Simulation summary

amorphous InGaZnO4, O atom (bonded to 3 In at 2.05 to 2.09 Å), defect-free, melt-quenched sample 2 / LAK on r2SCAN geometries (remark: such values missed their lab check; a learned potential made the glass) / quadrupole coupling C_Q of ¹⁷O: 4.49 MHz